First-principles data

Co3Cu10Ni (C2) was studied in DFT-PBEsol, where its calculated band-gap energy equals 0.00 eV.